Simulation summary

We ran HSEsol on Tl3BrF2 [P4mm] and found that its magnetic moment is 0.00 Bohr magnetons per atom. We ran r2SCAN on cubic cesium antimonide [Fm$\bar{3}$m, cubic] and found that its crystal density is 4.41 g/cc and its cohesive energy per atom is 1.67 eV per atom. As measured, it has a density of 4.4 g/cm³ (cubic). We ran PBE on Eu$_{3}$Ga$_{5}$ [Cmcm, orthorhombic] and found that its crystal density is 7.07 g/cc, its formation energy with respect to competing phases is -10 meV per atom, its cohesive energy per atom is 2.93 eV per atom and its density of states at the Fermi energy is 0.71 per eV per atom. When CaO2 [P63/mmc] is calculated with r2SCAN, the magnetic moment is 0.00 Bohr magnetons per atom.